Computed values

* CaPt₂Si₃ [C2/m, #12]: r2SCAN Ca 3d PDOS at E_F (states/eV/Ca atom) 0.18, Pt 5d PDOS at E_F (states/eV/Pt atom) 0.14, Si 3p PDOS at E_F (states/eV/Si atom) 0.18
* Al₈Cu₃La₃ [Immm, #71]: r2SCAN La 5d PDOS at E_F (states/eV/La atom) 0.97, La 4f PDOS at E_F (states/eV/La atom) 0.047, Cu 3d PDOS at E_F (states/eV/Cu atom) 0.11, Al 3p PDOS at E_F (states/eV/Al atom) 0.23
* C₃NO₂Zr₆ [C2/m, #12]: r2SCAN Zr 4d PDOS at E_F (states/eV/Zr atom) 0.43, C 2p PDOS at E_F (states/eV/C atom) 0.066, O 2p PDOS at E_F (states/eV/O atom) 0.083, N 2p PDOS at E_F (states/eV/N atom) 0.093
* Ho3NiGe2 [Pnma]: r2SCAN Ho 5d PDOS at E_F (states/eV/Ho atom) 0.54, Ni 3d PDOS at E_F (states/eV/Ni atom) 0.29, Ge 4s PDOS at E_F (states/eV/Ge atom) 0.007, Ge 4p PDOS at E_F (states/eV/Ge atom) 0.20
* YScZr2N4 [Imma]: r2SCAN Y 4d PDOS at E_F (states/eV/Y atom) 0.25, Sc 3d PDOS at E_F (states/eV/Sc atom) 0.30, Zr 4d PDOS at E_F (states/eV/Zr atom) 0.47, N 2p PDOS at E_F (states/eV/N atom) 0.085
* Ge₃Ta₂Ti₃ [P6₃/mcm, #193]: r2SCAN Ti 3d PDOS at E_F (states/eV/Ti atom) 1.12, Ta 5d PDOS at E_F (states/eV/Ta atom) 0.69, Ge 4s PDOS at E_F (states/eV/Ge atom) 0.012, Ge 4p PDOS at E_F (states/eV/Ge atom) 0.062
* CaSbZr [I4/mmm, #139]: r2SCAN+rVV10 Ca 3d PDOS at E_F (states/eV/Ca atom) 0.41, Zr 4d PDOS at E_F (states/eV/Zr atom) 1.40, Sb 5s PDOS at E_F (states/eV/Sb atom) 0.010, Sb 5p PDOS at E_F (states/eV/Sb atom) 0.10
* Hf₄RhZn₃ [P4/mmm, #123]: r2SCAN Hf 5d PDOS at E_F (states/eV/Hf atom) 0.51, Rh 4d PDOS at E_F (states/eV/Rh atom) 0.46, Zn 3d PDOS at E_F (states/eV/Zn atom) 0.009
* HoAu2In [Fm-3m]: r2SCAN Ho 5d PDOS at E_F (states/eV/Ho atom) 0.66, Au 5d PDOS at E_F (states/eV/Au atom) 0.085, In 5s PDOS at E_F (states/eV/In atom) 0.036, In 5p PDOS at E_F (states/eV/In atom) 0.45
* Ta2Nb5Ni6 [R-3m]: r2SCAN Ta 5d PDOS at E_F (states/eV/Ta atom) 1.00, Nb 4d PDOS at E_F (states/eV/Nb atom) 1.03, Ni 3d PDOS at E_F (states/eV/Ni atom) 0.81
* Ag₆Au₁₂Pt [R3̄, #148]: r2SCAN Pt 5d PDOS at E_F (states/eV/Pt atom) 0.42, Ag 4d PDOS at E_F (states/eV/Ag atom) 0.049, Au 5d PDOS at E_F (states/eV/Au atom) 0.089
* PaOsSn [P-62m]: r2SCAN Pa 6d PDOS at E_F (states/eV/Pa atom) 0.25, Pa 5f PDOS at E_F (states/eV/Pa atom) 0.63, Os 5d PDOS at E_F (states/eV/Os atom) 0.098, Sn 5s PDOS at E_F (states/eV/Sn atom) 0.010, Sn 5p PDOS at E_F (states/eV/Sn atom) 0.047
* Au₂Ba₂Ga [C2/m, #12]: r2SCAN Ba 5d PDOS at E_F (states/eV/Ba atom) 0.60, Au 5d PDOS at E_F (states/eV/Au atom) 0.069, Ga 4s PDOS at E_F (states/eV/Ga atom) 0.035, Ga 4p PDOS at E_F (states/eV/Ga atom) 1.19
* Nb2NiRh3 [Cmmm]: r2SCAN Nb 4d PDOS at E_F (states/eV/Nb atom) 1.18, Ni 3d PDOS at E_F (states/eV/Ni atom) 0.47, Rh 4d PDOS at E_F (states/eV/Rh atom) 0.52
* La2MgIn2 [C2/m]: r2SCAN La 5d PDOS at E_F (states/eV/La atom) 0.74, La 4f PDOS at E_F (states/eV/La atom) 0.065, In 5s PDOS at E_F (states/eV/In atom) 0.016, In 5p PDOS at E_F (states/eV/In atom) 0.46
* CrRh₈ [I4/mmm, #139]: r2SCAN Cr 3d PDOS at E_F (states/eV/Cr atom) 0.87, Rh 4d PDOS at E_F (states/eV/Rh atom) 1.08
* Ga₄Ni₅V [P4/mmm, #123]: r2SCAN V 3d PDOS at E_F (states/eV/V atom) 1.08, Ni 3d PDOS at E_F (states/eV/Ni atom) 0.55, Ga 4s PDOS at E_F (states/eV/Ga atom) 0.039, Ga 4p PDOS at E_F (states/eV/Ga atom) 0.22
* Hf4FeCu [P4/mmm]: r2SCAN Hf 5d PDOS at E_F (states/eV/Hf atom) 0.66, Fe 3d PDOS at E_F (states/eV/Fe atom) 0.66, Cu 3d PDOS at E_F (states/eV/Cu atom) 0.083
* GeRh₄Sc₃ [P4/mmm, #123]: r2SCAN Sc 3d PDOS at E_F (states/eV/Sc atom) 0.22, Rh 4d PDOS at E_F (states/eV/Rh atom) 0.50, Ge 4s PDOS at E_F (states/eV/Ge atom) 0.043, Ge 4p PDOS at E_F (states/eV/Ge atom) 0.42
* Ca3Ir2Zn3 [Pnma]: r2SCAN Ca 3d PDOS at E_F (states/eV/Ca atom) 0.31, Ir 5d PDOS at E_F (states/eV/Ir atom) 0.39, Zn 3d PDOS at E_F (states/eV/Zn atom) 0.011
* AgCaZn₁₁ [C2/m, #12]: r2SCAN Ca 3d PDOS at E_F (states/eV/Ca atom) 0.85, Ag 4d PDOS at E_F (states/eV/Ag atom) 0.054, Zn 3d PDOS at E_F (states/eV/Zn atom) 0.008
* TaFeNi14 [P4/mmm]: r2SCAN Ta 5d PDOS at E_F (states/eV/Ta atom) 0.44, Fe 3d PDOS at E_F (states/eV/Fe atom) 0.42, Ni 3d PDOS at E_F (states/eV/Ni atom) 1.15
* Cu₃PtSn₄Sr₂ [P4̄m2, #115]: r2SCAN Sr 4d PDOS at E_F (states/eV/Sr atom) 0.41, Pt 5d PDOS at E_F (states/eV/Pt atom) 0.35, Cu 3d PDOS at E_F (states/eV/Cu atom) 0.11, Sn 5s PDOS at E_F (states/eV/Sn atom) 0.068, Sn 5p PDOS at E_F (states/eV/Sn atom) 0.47
* Rh6CuZn [C2/m]: r2SCAN Rh 4d PDOS at E_F (states/eV/Rh atom) 0.91, Cu 3d PDOS at E_F (states/eV/Cu atom) 0.36, Zn 3d PDOS at E_F (states/eV/Zn atom) 0.021
* Ba3YRu2O9 [P-3m1]: r2SCAN Ba 5d PDOS at E_F (states/eV/Ba atom) 0.029, Y 4d PDOS at E_F (states/eV/Y atom) 0.073, Ru 4d PDOS at E_F (states/eV/Ru atom) 0.90, O 2p PDOS at E_F (states/eV/O atom) 0.080
* EuO₁₆Pd₂S₄ [C2/m, #12]: r2SCAN Eu 5d PDOS at E_F (states/eV/Eu atom) 0.005, Eu 4f PDOS at E_F (states/eV/Eu atom) 4.95, Pd 4d PDOS at E_F (states/eV/Pd atom) 1.19, S 3p PDOS at E_F (states/eV/S atom) 0.006, O 2p PDOS at E_F (states/eV/O atom) 0.15
* Ba₂Cu₃MgSn₄ [P4̄m2, #115]: r2SCAN Ba 5d PDOS at E_F (states/eV/Ba atom) 0.43, Cu 3d PDOS at E_F (states/eV/Cu atom) 0.15, Sn 5s PDOS at E_F (states/eV/Sn atom) 0.046, Sn 5p PDOS at E_F (states/eV/Sn atom) 0.63
* IrNb₁₄Pd [Cmmm, #65]: r2SCAN Nb 4d PDOS at E_F (states/eV/Nb atom) 0.84, Ir 5d PDOS at E_F (states/eV/Ir atom) 0.38, Pd 4d PDOS at E_F (states/eV/Pd atom) 0.41
* Pd₄SbSn [Pnma, #62]: r2SCAN Pd 4d PDOS at E_F (states/eV/Pd atom) 0.16, Sn 5s PDOS at E_F (states/eV/Sn atom) 0.054, Sn 5p PDOS at E_F (states/eV/Sn atom) 0.27, Sb 5s PDOS at E_F (states/eV/Sb atom) 0.049, Sb 5p PDOS at E_F (states/eV/Sb atom) 0.34
* Ca₃Ga₂Pd₇ [R3̄m, #166]: r2SCAN Ca 3d PDOS at E_F (states/eV/Ca atom) 0.23, Pd 4d PDOS at E_F (states/eV/Pd atom) 0.16, Ga 4s PDOS at E_F (states/eV/Ga atom) 0.053, Ga 4p PDOS at E_F (states/eV/Ga atom) 0.47
* OSU [P4/nmm, #129]: r2SCAN U 6d PDOS at E_F (states/eV/U atom) 0.006, U 5f PDOS at E_F (states/eV/U atom) 0.088, O 2p PDOS at E_F (states/eV/O atom) 0.002, S 3p PDOS at E_F (states/eV/S atom) 0.006
* inverse Heusler AlCoFe₂: r2SCAN Fe 3d PDOS at E_F (states/eV/Fe atom) 0.86, Co 3d PDOS at E_F (states/eV/Co atom) 0.95, Al 3p PDOS at E_F (states/eV/Al atom) 0.25